Calculated properties

With HISS, we obtain for the (10-10) surface of Pt3Cu2 (space group P-3m1) (7.0 Å film) (remark: doubtful: it includes the strain energy of another functional's geometry) a γ_surf of 2.2 J m⁻².
With r2SCAN, we obtain for Sc2HfP2 (space group P4/mbm) a V/N of 18 Å^3/atom.
Calculations on Ge5PbSe6 (space group No. 189) with PET-OMat-S (machine-learned potential) yield an incompressibility of 44 GPa.
With EV93, we obtain for the (100) face of Fe2Pd3Pt4 (space group No. 12) (d_slab = 8.2 Å) a total magnetic moment per atom of 1.0 μB/atom.